When fluorite-type BaBr2 is calculated with G0W0 with the Bethe-Salpeter equation (from r²SCAN), the lowest zero-momentum exciton energy EX (G0W0/BSE) is 6.57 eV and the calculated exciton binding energy included in the optical gap is 0.72 eV.
We ran G0W0 with the Bethe-Salpeter equation (from r²SCAN) on Cs2NiF6 in No. 225 and found that its lowest zero-momentum exciton energy EX (G0W0/BSE) is 1.36 eV and its calculated exciton binding energy included in the optical gap is 4.68 eV.